Computed values

zinc-blende Si0.5Ge0.5, defect pair of substitutional P on the Ge site and substitutional B on the Ge site, an ordered alloy, charge 0, Cs symmetry, local vibrational mode: the 10th highest of 10, in a phonon gap / r2SCAN / KE(defect P)/KE(mode) 0.21 / kinetic energy fraction of the mode localized on a Ge atom near the defect 0.09 / fraction of the mode's kinetic energy on a Si atom 2.36 Å from the defect's P atom (larger fraction of 2 such atoms) 0.07 / lesser of the fractional contributions to the mode kinetic energy from the 2 Si neighbours 2.36 Å away from the P of the defect 0.06 / angle of the mode eigenvector to a ⟨110⟩ axis at the defect's phosphorus atom 2 deg
CdTe (space group F-43m) doped with 4.5×10²⁰ cm⁻³ Cl occupying 3.12% of the Te sublattice, periodically arranged neutral impurities, cell dimensions from r2SCAN+rVV10 for the undoped crystal, no spin-orbit interaction / TASK on r²SCAN geometries (remark: the same calculation in HSE06 missed its lab check; the sampled k-points may miss some valleys) / conduction-electron optical mass m_opt 0.408 m_0 / bare plasma energy 1.24 eV
(111)-oriented TiN with one NH on every N site of the next growth layer, O atom (in C9H21O3Ti; bonded to C and Ti; accepting an H bond from N; one of 3 alike) of the adsorbed product of the step N-H* + Ti(OiPr)4 → N-Ti(OiPr)3* + iPrOH, areal coverage of 1.08 per square nanometer / PBEsol ΔSCF on r²SCAN+rVV10 geometries (remark: not checked against measurements; an idealized termination; the product may have lower forms; the hole is probably overscreened in this small cell) / core-level O 1s binding-energy shift (relative to O bonded to C and Ti in gaseous Ti(OiPr)4, after adding the adsorbate-free surface's work function) -1.79 eV
C substituting for O, with H added, near the a-HfO2/a-InGaZnO4 interface, d_int = 1.0 Å (in a-InGaZnO4, from interface #2) / HISS (remark: one site in one model; one charge is only metastable; the glass itself may hold the carrier; the passivant doesn't stay bonded at the defect; includes a wider rearrangement of the stack; an unsure charge correction; the same calculation in HSE06 missed its lab check) / E(+7/+6) − EV, with EV of amorphous InGaZnO4 4.54 eV / E(+5/-1) − EV, with EV of amorphous InGaZnO4 3.71 eV
otherwise H-terminated InN(0001), reaction GaCH3(g) + NH2* → NH(GaH(CH3))* (insertion in a surface bond) at a surface In atom, H coverage of 3/4 monolayer, adjacent In-H group, surface supercell of 1.30 nm² / rev-vdW-DF2//r²SCAN+rVV10 (remark: not checked against measurements; its electronic state is in doubt; the path was followed in a higher electronic state; the surface has already gained unpaired spins; the surface rearranged as it relaxed) / binding energy before reaction (negative if bound) -2.24 eV
a-In-Ga-O (cation ratio In:Ga = 1:1), In atom (bonded to 5 O; 3.61 Å from the defect) at an O vacancy (charge 0; the missing O was bonded to 3 Ga; nearest metals Ga at 1.5 Å, Ga at 1.6 Å, Ga at 2.4 Å, In at 3.4 Å and Ga at 3.4 Å) / HSE06 on r²SCAN geometries (remark: such values missed their lab check, which had only other elements; a learned potential made the glass) / ¹¹⁵In quadrupolar coupling constant C_Q -314 MHz
SiO2/strained-Si0.5Ge0.5(001) (in-plane lattice constant of Si), Si atom (bonded to 1 O at 1.66 Å, 2 Si at 2.36 to 2.61 Å and 1 Ge at 2.40 Å; 1.4 Å from the defect's centre; 0.8 Å into the Si0.5Ge0.5 from the interface) at an O vacancy (charge 0; 0.4 Å into the Si0.5Ge0.5 from the interface) in a stack / HSE06 (remark: one small model of the interface; the alloy is an ordered stand-in) / IAO atomic charge of silicon in the electronic ground state 0.58 e
T4-type C adatom (directly above a second-layer C) with a dangling bond backed by three Si, near nitrided SiO2 on the polar faces of 4H-SiC, 0.5 Å into the amorphous SiO2 from interface 1, the Si face, (0001), of 4H-SiC against nitrided SiO2, total charge +1, reaction: C-H → bare C + H in a nearby bond / HSE06 (remark: one path at one site in one model; the bonds that change differ from those named; an end point may not be fully relaxed; the path dips below its end; this method missed its lab check) / energy of the final state relative to the neutral passivated site alone and a hole at the valence edge of 4H-SiC 2.31 eV